Ba3O8Pb5 (space group I4mm) by HSE06+D3 (remark: doubtful: the cell and its end members may not have kept one structure) -> E_mix (ref. PbO and BaO, both P4/nmm) -3.165 meV/atom